First-principles data

formula; space group; case; theory; remark; result
chd ligand loss on Ru(0001) (RuO(chd)* → RuO* + chd*); -; chd: 1,3-cyclohexadiene; rev-vdW-DF2; "this method missed its lab check; an adsorbate's ring lies on the surface, and has nearly left its metal; the barrier may be too low, as DFT didn't follow the whole path"; activation barrier from the adsorbed reactant 0.91 eV
Sc,H-codoped polar orthorhombic Hf0.5Zr0.5O2 (Pca2₁) with Sc on 6.25% of cation sites and H on 3.12% of anion sites; -; zero stress, single Hf15Zr15Sc2O62H2 SQS, single domain, axis 1 ∥ long axis, axis 3 ∥ P (fluorite reference); HSE06; not checked against measurements; "piezoelectric constant d33 -1.3 pm/V; piezoelectric constant d31 -3.7 pm/V; piezoelectric constant d32 -2.1 pm/V; piezoelectric constant d15 -3.5 pm/V; piezoelectric constant d24 5.6 pm/V; piezoelectric constant d33,f of a clamped film (along c) -2.94 pm/V"
the gas-phase reaction Mo(CO)5(CNMe) → Mo(CO)4(CNMe) + CO; -; CNMe: methyl isocyanide; a collision-limit estimate on r2SCAN-D4//PBE0-D3(BJ); not checked against measurements; "log10 of an upper bound on the high-pressure rate constant in s⁻¹ (200 °C) -0.3; log10 of an upper bound on the high-pressure rate constant in s⁻¹ (300 °C) 3.0; log10 of an upper bound on the high-pressure rate constant in s⁻¹ (400 °C) 5.3"
Si(110), with one H on each top Si atom, after replacing 2.4 H per nm² by I; -; removal of one surface atom as SiI(g), 1.25 nm² cell; RPBE//r2SCAN+rVV10; "not checked against measurements; an upper bound"; removal energy (at the easiest site found, with any ligands taken from the surface) 4.38 eV
interstitial B at the Σ9 (221)[1-10] symmetric tilt grain boundary in fluorite CoSi2; -; 1.27 nm² per solute atom; r²SCAN; "not checked against measurements; it's nearly two separate defects in one place; on the faces it's nearly two separate defects"; "Rice-Wang change in the work of separation per solute atom (negative if embrittling) (solute at its most stable site on either fracture surface) -0.95 eV; change in the work of separation per area (solute at its most stable site on either fracture surface) -0.12 J/m²; free-surface segregation energy from its most stable form, which pushes one Co off its site into an interstice, in bulk CoSi2 (negative if bound) (solute at its most stable site on either fracture surface) -0.97 eV"
polar Pca2₁ HfO2 containing Er on 6.25% of cation sites together with compensating O-site vacancies on 1.56% of O sites; -; on a (001) polar-phase template at +2% epitaxial strain, in its own energetically favored orientation, one Hf30Er2O63 quasirandom configuration; PBEsol; not checked against measurements; energy relative to the polar Pca21 film -14.4 meV per formula unit
ZrO2 (orthorhombic, Pca21, polar) with 1.56% of the anions replaced by N and 1.56% by H; -; unstressed, Zr32O62NH simulation cell, uniform polarization switching through a tetragonal intermediate structure; r2SCAN+rVV10; -; "volume per cation site (at the transition state) 33.94 Å³; calculated band gap (at the transition state) 4.2 eV"
sapphire (Al2O3); -; rhodium substitutional on aluminum (Rh_Al), charge -1, spin 1/2, about C1 symmetry, nucleus: Al with 6 O at 1.82 to 2.03 Å, 2.76 Å from the atom with the most spin; HSE06; -; "quadrupole coupling eQVzz/h of ²⁷Al -1.91 MHz; field-gradient asymmetry η 0.47; net spin on the atom (in its Voronoi cell) -0.002 electrons; net s spin on the atom (in its PAW sphere) -0.001 electrons; net p spin on the atom (in its PAW sphere) -0.001 electrons"
CH3O/θ-CuAl2(101) (Al/Cu-terminated); -; slab area 1.41 × 10⁻¹⁴ cm² per cell; rev-vdW-DF2; -; "work function (0.7 per nm²) 4.34 eV; mean Bader charge per adsorbate (0.7 per nm²) -0.81 e; work function (7.1 per nm²) 2.73 eV; mean Bader charge per adsorbate (7.1 per nm²) -0.90 e"
monoclinic HfO2; P21/c; C on O's site next to W on Hf's site, charge -2, spin 1, on the O site with 4 Hf at a mean 2.20 Å, about C1 symmetry, nucleus: C with 1 W at 2.04 Å and 3 Hf at 2.10 to 2.17 Å, part of the defect, 2.04 Å from the atom with the most spin; HSE06; -; "principal ¹³C hyperfine value (smallest in size) -9.31 MHz; principal ¹³C hyperfine value (middle in size) -10.3 MHz; principal ¹³C hyperfine value (largest in size) -14.9 MHz; core-polarization part of the isotropic ¹³C hyperfine coupling -1.85 MHz"
Pb; Fm-3m; cleavage along the (110) plane, cut across the 1.77 Å interlayer gap; r²SCAN; -; "traction (at a rigid opening of 0.15 Å) 1.90 GPa; traction (at a rigid opening of 0.3 Å) 3.04 GPa; traction (at a rigid opening of 0.45 Å) 3.70 GPa; traction (at a rigid opening of 0.6 Å) 4.03 GPa; traction (at a rigid opening of 0.8 Å) 4.16 GPa; traction (at a rigid opening of 1.05 Å) 4.00 GPa"
amorphous InGaZnO_x (In/Ga/Zn molar ratio 10/1/1); -; "H atom (neighbours Ga at 1.63 Å (which has 3 O), Zn at 1.88 Å (4 O); nearest O at 2.70 and 2.73 Å) at an O vacancy holding one H (charge +1; as H on metal; the missing O was bonded to 2 Ga and 1 Zn; nearest metals Ga at 1.8 Å, Zn at 1.9 Å, Ga at 2.8 Å, Ga at 3.2 Å and In at 3.5 Å)"; r²SCAN; "such values missed their lab check, which had only other elements; a learned potential made the glass"; "quadrupole coupling C_Q of ²H 0.067 MHz; field-gradient asymmetry η 0.18"
polar orthorhombic ZrO2 whose cation sites are 3.12% La and 3.12% Sc, with 1.56% of the O sites vacant to compensate; -; zero stress, single Zr30LaScO63 SQS, single domain, axis 1 ∥ long axis, axis 3 ∥ P (fluorite reference); HSE06; not checked against measurements; "piezoelectric constant e33 -1.37 C/m²; piezoelectric constant e31 -1.84 C/m²; piezoelectric constant e32 -1.88 C/m²; piezoelectric constant e15 -0.33 C/m²; piezoelectric constant e24 0.56 C/m²"
Zn2SnO4 (P4122) doped to 3.1×10²¹ cm⁻³ with Hf on the Sn sublattice (25% of sites); -; non-SOC calculation, ordered array of neutral impurities, host at its undoped r2SCAN lattice constants; LAK on r2SCAN geometries; the same calculation in HSE06 missed its lab check; calculated change in the band gap on doping (between the host-like band edges) 0.300 eV
MgZnSe2; P-4m2; P on Mg's site, an ordered alloy; DD-RSH-CAM; a charge may not be stable; "transition level above valence band (+3/+2) 0.99 eV; transition level below conduction band (+3/+2) 2.76 eV; transition level above valence band (+2/+1) 1.18 eV; transition level below conduction band (+2/+1) 2.58 eV"
β-Si3N4; -; complex formed by a germanium substitutional on silicon and a silicon-on-nitrogen antisite (Ge_Si–Si_N), charge +2, spin 1/2, on the N site with 3 Si at a mean 1.74 Å, about Cs symmetry, nucleus: N with 3 Si at 1.74 to 1.75 Å, 2.74 Å from the atom with the most spin, mean of 2 alike; PBEsol on HSE06 geometries; -; "isotropic ¹⁴N hyperfine coupling a 11.5 MHz; axial ¹⁴N hyperfine coupling b (A∥ = a + 2b) 3.82 MHz; quadrupole coupling eQVzz/h of ¹⁴N -1.91 MHz; net spin on the atom (in its Voronoi cell) 0.072 electrons"